Q: What does GGA-PBEsol give for Li₇Sn₂ in Cmmm (+0.5% [010] uniaxial strain)?
A: The mean density of states in a window of roughly ±0.4 eV centred on EF is 0.168 states/eV per atom, the total energy per atom referenced to zero strain is 0.017 meV atom⁻¹ and the applied uniaxial stress (σ > 0 for tension) is 0.303 GPa.